{"formula": "niggliite (PtSn)", "case": "Zn_Sn center, 1 out of 24", "xc": "LDA", "remark": "doubtful: it includes the strain energy of another functional's geometry", "substitution energy [eV]": 0.7}